rhombohedral MgZn2In2O6 (R3m) (+1% biaxial strain in the (11-20) plane) was studied in HSE, where its computed smallest direct gap equals 2.639 eV. Within GGA-PBEsol, hexagonal CdTe (+3% biaxial strain in the (11-20) plane, other dimensions held) is found to have a softest optical mode frequency at q = 0 (negative if unstable) of 31.82 cm⁻¹. Within rSCAN, Cs2HgTe (Fm-3m) is found to have a computed smallest direct gap of 2.246 eV. orthorhombic CN2OS2 (P2_12_12_1) was studied in rVV10, where its softest optical mode frequency at q = 0 (negative if unstable) equals 48.12 cm⁻¹. Within GGA-PBEsol, trigonal InGa5P3Sb3 (P3m1) (at 1 GPa) is found to have a softest optical mode frequency at q = 0 (negative if unstable) of 23.41 cm⁻¹. orthorhombic Ba2Au2In (Immm) was studied in PET-MAD-S 1.6 (machine-learned potential), where its volume per atom equals 30.9 Å^3/atom. LaLu3N2Se2F2 (Cm) (+0.5% biaxial strain in the (010) plane) was studied in HSE, where its computed smallest direct gap equals 2.702 eV. Within r2SCAN+D3(BJ), K2TaNbO6 (Imm2) is found to have a highest Gamma-point phonon wavenumber of the calculated cell of 924.1 cm⁻¹. orthorhombic Sr2AgCd (Amm2) (on the lattice of Sr2AgZn) was studied in r²SCAN, where its mean nearest-neighbour distance equals 3.103 Å and its ⟨dNN⟩ (Cd site, 2-fold coordination) equals 2.836 Å. tetragonal SrMg2InGe (I4mm) was studied in GGA-PBEsol, where its room-temperature resistivity equals 17.0 micro-ohm cm. Within RPA@r2SCAN, monoclinic AgAuSe2 (C2/m) is found to have a ΔHf of -0.06 eV per atom. Within MACE-MPA-0+D3(BJ) (machine-learned potential), monoclinic LaSbO4 (C2/c) is found to have a G_VRH of 63.17 GPa, a Hill-averaged Young's modulus of 163.5 GPa, a ν (Hill average) of 0.294, an isotropic aggregate VP of 5.805 km/s, a S-wave velocity of the polycrystalline material of 3.137 km/s and a θD from the mean sound velocity of 432.5 K. Within r2SCAN+SOC, orthorhombic InAl4SbAs4 (Imm2) is found to have a volume per atom of 25.2 Å^3/atom. When unstrained CdS (hawleyite, F-43m) is measured, the refractive index is 2.5 (at 589 nm). When unstrained CdS (zincblende, F-43m) is measured, the electronic permittivity is 5.27. cubic CdS (F-43m) (+2.4% uniaxial strain along [111]) was studied in DFT-LDA (remark: doubtful), where its relative permittivity εr (electronic contribution, averaged over directions) equals 6.669 and its polarization-averaged long-wavelength refractive index equals 2.582. Within PET-OMAD-S+D3(BJ) (machine-learned potential), orthorhombic HgZn2SeTe2 (Imm2) is found to have a G_VRH of 19.43 GPa, a Hill-averaged Young's modulus of 52.09 GPa, a ν (Hill average) of 0.341, an isotropic aggregate VP of 3.437 km/s, a S-wave velocity of the polycrystalline material of 1.689 km/s and a θD from the mean sound velocity of 188.1 K. SrNi2Ge2 (I4/mmm) was studied in GGA-PBEsol, where its room-temperature resistivity equals 29.2 micro-ohm cm.